Computed values

## HfTiCN in P4/mmm
PBEsol results
E_form: -1.45 eV atom⁻¹

## hexagonal ordered Ta0.5Nb0.5P in P-6m2
MACE-MPA-0 (machine-learned potential) results
E_form: -0.92 eV atom⁻¹

## LuAuSn in F-43m
r²SCAN results
remark: doubtful: it includes the strain energy of another functional's geometry
E_form: -0.90 eV atom⁻¹

## HfPtSi in F-43m
SevenNet-l3i5 (machine-learned potential) results
E_form: -1.01 eV atom⁻¹

## A15 Mo3Si in Pm-3n
LDA results
remark: doubtful: it includes the strain energy of another functional's geometry
E_form: -0.36 eV atom⁻¹
experiment: formation enthalpy = -27.82 kcal/mol (298 K)

## chalcopyrite CuTlTe2
LDA results
remark: doubtful: it includes the strain energy of another functional's geometry
E_form: -0.07 eV atom⁻¹
experiment: CuTlTe2 (phase not stated): formation enthalpy = -72.6 kJ/mol (298 K, EMF)

## NbSiC2 in P3m1
MACE-MPA-0 (machine-learned potential) results
E_form: 0.07 eV atom⁻¹

## LiNbO2 in P63/mmc
PBEsol results
E_form: -2.53 eV atom⁻¹

## hexagonal ordered Ta0.5Nb0.5ZrN2 in P-6m2
PET-MAD-S 1.6 (machine-learned potential) results
E_form: -1.65 eV atom⁻¹

## cubic LiRuIn2 in Fm-3m
LDA results
E_form: -0.20 eV atom⁻¹

## In4P3Bi in P-43m
MS2 results
E_form: -0.07 eV atom⁻¹

## A15 Mo3Ge
PBEsol results
E_form: -0.21 eV atom⁻¹
experiment: formation enthalpy = -21 kJ/mol

## hexagonal ZrPt3 in P63/mmc
r²SCAN results
E_form: -1.10 eV atom⁻¹

## tetragonal HfTaCN in P4/mmm
PET-OMAD-S (machine-learned potential) results
E_form: -1.28 eV atom⁻¹

## tetragonal Hf2Ge in I4/mcm
PBEsol results
E_form: -0.72 eV atom⁻¹

## NiAs-type MgSe in P63/mmc
SCAN results
E_form: -1.42 eV atom⁻¹
experiment: MgSe (phase not stated): formation enthalpy = -272.9 kJ/mol, or -1.414 eV/atom